When the Hf–Hf complex ($\mathrm{Hf_{La}}$–$\mathrm{Hf_{La}}$) in A-lanthanum sesquioxide (charge state 0, at the O site coordinated by 4 La at 2.37–2.45 Å) is calculated with r2SCAN, the mean Bader charge on 2 O atoms at 3.8 Å from the defect centre is -1.42 e, the Bader charge on a single O atom at 4.0 Å from the defect centre is -1.42 e, the Bader charge on a single La atom at 4.0 Å from the defect centre is 2.10 e, the Bader charge on a single O atom at 4.3 Å from the defect centre is -1.42 e, the Bader charge on a single La atom at 5.7 Å from the defect centre is 2.08 e and the Bader charge on a single La atom at 5.8 Å from the defect centre is 2.08 e.
We ran r2SCAN with a full core hole on an O atom (neighbours In at 2.10 Å (which has 6 O), Zn at 2.11 Å (4 O), In at 2.13 Å (6 O), In at 2.15 Å (5 O)) in In-Ga-Zn oxide (amorphous, 2:1:1 metal atomic ratio) (quenched structure 7, no defects, broadening of 1 eV, energy axis shifted so the ZnO peak matches experiment) (remark: such values missed their lab check; a learned potential made the glass) and found that its O K-edge absorption onset at a cross section of 0.25 Mb is 531.57 eV, its center of gravity of the O K-edge absorption from 528 to 548 eV is 538.42 eV, its O K-edge XAS peak position (1st of 2 peaks) is 534.1 eV and its E$_{peak}$ (O K-edge XAS, 2nd of 2 peaks) is 538.2 eV.
When an O atom (bonded to 4 Zn; 1.80 Å from the defect) at interstitial H (charge -1; as a hydroxyl; nearest metals Zn at 2.2 Å, Zn at 2.2 Å, Zn at 2.6 Å, In at 2.7 Å and In at 2.9 Å) in a-In-Zn-O (cation ratio In:Zn = 1:2) is calculated with LAK on r2SCAN geometries (remark: such values missed their lab check; a learned potential made the glass; it may ionize in a larger cell; metals trap two of the electrons, and in HSE06 such forms are almost never as stable as charge +1; the sign means little, as η is near 1), the ¹⁷O quadrupole coupling C_Q (eQV_zz/h) is 2.91 MHz.
We ran transition-state theory on PBEsol on a single tungsten adatom at an A-type step, with its square microfacet, on Rh(111) (remark: the same calculation in r2SCAN+rVV10 missed its lab check on barriers; the adatom is metastable, as it's lower once it enters or rearranges the surface) and found that its ledge-diffusion hop rate per path along the step bottom at 25 °C is 0.0011 s⁻¹, its ledge-diffusion hop rate per path along the step bottom at 100 °C is 1.3 s⁻¹, its ledge-diffusion hop rate per path along the step bottom at 250 °C is 4700 s⁻¹ and its ledge-diffusion hop rate per path along the step bottom at 400 °C is 430000 s⁻¹.
When the reaction Ru(Me-amd)2(CO)2* → Ru(CH3NC(CH3)NCH2)(Me-amd)(CO)2* + H* on Ru(10-15) precovered with 5.9 Al per nm² (1.69 nm² cell, Me-amd: N,N'-dimethylacetamidinate) is calculated with harmonic transition-state theory on rev-vdW-DF2 (remark: this method missed its lab check on clean surfaces' barriers; may be too fast, as any rise to the separated fragments isn't counted), the lg(k$_{fwd}$/s⁻¹) at 200 °C is 7.4, the lg(k$_{fwd}$/s⁻¹) at 300 °C is 8.6, the lg(k$_{fwd}$/s⁻¹) at 400 °C is 9.4 and the base-10 logarithm of the reactive sticking coefficient at 300 °C is 0.0.
When the reaction cyclo[C(CH2CH3)CH2CH2CH2CH2]* → cyclo[C(CH2CH3)CH2CH2CH2CH]* + H* on Co/Si-terminated CoSi2(110) is calculated with harmonic transition-state theory on optB88-vdW//rev-vdW-DF2 (remark: the same calculation in rev-vdW-DF2 missed its lab check on barriers), the lg(k$_{fwd}$/s⁻¹) at 200 °C is 6.6, the lg(k$_{fwd}$/s⁻¹) at 300 °C is 7.7, the lg(k$_{fwd}$/s⁻¹) at 400 °C is 8.5 and the log10(k$_{rev}$/s⁻¹) at 300 °C, per site at unit coverages is 5.8.
When SiH$_{2}$OCH$_{3}$(ads) → SiHOCH$_{3}$(ads) + H(ads) on HfSi(210) (Si termination, b < c < a setting) is calculated with rev-vdW-DF2 (remark: this method missed its lab check), the intrinsic activation energy of the surface step, from the adsorbed reactant is 0.28 eV.
When the As PKA in cubic aluminium arsenide in F$\bar{4}$3m, No. 216 (PKA bonded to 4 Al, 144-atom supercell, T = 0 K, recoil about 3° off [100] and 52° from the direction to a bonded neighbor, impact parameter 1.9 Å with the Al atom 4.3 Å ahead, single trajectory at a PKA energy of 13.1 eV) is calculated with r2SCAN molecular dynamics, the number of displaced atoms remaining (interstitial, off-site or antisite) is 1, the number of same-species replacements is 0.00 and the final PKA distance d$_{final}$ from its starting site is 1.9 Å.